According to hybrid DFT (HSE06), Cl_O in amorphous In-Ga-Zn-O (In:Ga:Zn = 2:3:1) (remark: a learned potential made the glass; not checked against measurements; the sites that gave a value needn't be typical) has a site-to-site standard deviation of the oxygen vacancy filling energy (from ½Cl2, charge +2 → +1, EF at the conduction band minimum) of 0.50 eV.